DFT results

## USbAsO6 (Cm), superlattice with a 1 + 1 repeat
rVV10 results
hole mass (harmonic mean over directions): 1.239 m_e
highest zone-centre vibration of the computed cell: 773.4 cm⁻¹

## Au2Li2SeS (Amm2), superlattice with a 1 + 1 repeat
DFT-r2SCAN results
hole mass (harmonic mean over directions): 0.443 m_e

## BaRbP (F-43m)
TASK results
remark: doubtful
hole mass (harmonic mean over directions): 1.422 m_e

## sodium tantalum oxide (NaTaO3) (R3c)
DFT-r2SCAN results
remark: doubtful
hole mass (harmonic mean over directions): 6.156 m_e

## SiGeSe2S2 (P21), superlattice with a 2 + 2 repeat
vdW-DF-C09 results
hole mass (harmonic mean over directions): 0.663 m_e

## wolframite-type MgMoO4 (P2/c)
DFT-PBEsol results
remark: doubtful
hole mass (harmonic mean over directions): 2.957 m_e

## CsAlBiH (P3m1)
TPSS results
remark: doubtful
hole mass (harmonic mean over directions): 0.108 m_e

## Zn2Mg2SSe3 (Fmm2), superlattice with a 1 + 1 repeat
DFT-PBEsol results
hole mass (harmonic mean over directions): 0.378 m_e

## M-fergusonite lutetium niobate
MGGAC results
hole mass (harmonic mean over directions): 1.780 m_e

## GaAlCu2O4 (P2/c), superlattice with a 2 + 2 repeat
DFT-r2SCAN results
remark: doubtful
hole mass (harmonic mean over directions): 3.291 m_e

## SiGeS4 (P21)
MS-PBEl results
hole mass (harmonic mean over directions): 1.855 m_e

## SnMg2SiN4 (Cm), superlattice with a 1 + 1 repeat
DFT-PBEsol results
remark: doubtful
hole mass (harmonic mean over directions): 1.598 m_e

## Hf2SiGeO8 (P2/c), superlattice with a 2 + 2 repeat
DFT-r2SCAN results
hole mass (harmonic mean over directions): 2.377 m_e

## MgCd2Se2Te (Imm2)
DFT-r2SCAN results
hole mass (harmonic mean over directions): 0.335 m_e

## ZnSiSbAs (C2), 3 + 3 superlattice
DFT-PBEsol results
hole mass (harmonic mean over directions): 0.233 m_e

## lithium niobate-type magnesium metatitanate
MS-B86bl results
hole mass (harmonic mean over directions): 1.933 m_e

## strontium peroxide (SrO2) (C2/c)
AM05 results
hole mass (harmonic mean over directions): 1.624 m_e

## Lu2H2ClI3 (P3m1)
optB88-vdW results
hole mass (harmonic mean over directions): 1.089 m_e

## Sc2LiNaS4 (P3m1), superlattice with a 3 + 3 repeat
mBJ results
hole mass (harmonic mean over directions): 0.666 m_e
median energy of the optical transitions: 5.627 eV

## cadmium germanium nitride (CdGeN2) (I-42d)
DFT-PBEsol results
remark: doubtful
hole mass (harmonic mean over directions): 0.272 m_e

## In2SeSH2 (Pm), 2 + 2 superlattice
r²SCAN+D3(BJ) results
hole mass (harmonic mean over directions): 2.498 m_e

## ScCsO2 (R-3m)
OFR2 results
hole mass (harmonic mean over directions): 1.054 m_e

## Cs2LaScCd2S6 (C2/m), 1 + 1 superlattice
TPSS results
hole mass (harmonic mean over directions): 1.282 m_e
median energy of the optical transitions: 5.674 eV

## CdAgRbSe2 (I-4m2)
DFT-HSE06 results
remark: doubtful
hole mass (harmonic mean over directions): 1.313 m_e

## NbTaMg2Ca2N6 (P1), superlattice with a 2 + 2 repeat
MS-B86bl results
hole mass (harmonic mean over directions): 0.583 m_e

## Cd2Zn2SSeTe2 (C2), superlattice with a 1 + 1 repeat
DFT-PBEsol results
hole mass (harmonic mean over directions): 0.208 m_e

## Mg2PbSnSe2Te2 (P3m1), superlattice with a 1 + 1 repeat
DFT-PBEsol results
hole mass (harmonic mean over directions): 0.556 m_e

## tetragonal AIS
DFT-r2SCAN results
hole mass (harmonic mean over directions): 0.357 m_e

## AgCuC4N6 (Amm2), superlattice with a 2 + 2 repeat
r²SCAN+D3(BJ) results
remark: doubtful
hole mass (harmonic mean over directions): 6.706 m_e

## Zn5CdSe3S3 (R3), superlattice with a 2 + 2 repeat
DFT-PBEsol results
hole mass (harmonic mean over directions): 0.322 m_e

## α-platinum(IV) oxide (P-3m1)
r²SCAN+rVV10 results
hole mass (harmonic mean over directions): 2.288 m_e

## LuGdO3 (P-3m1), superlattice with a 2 + 2 repeat
r²SCAN+SOC results
hole mass (harmonic mean over directions): 1.010 m_e
largest spin moment on one atom: 6.726 μB
largest orbital moment on one atom, in size: 0.005 μB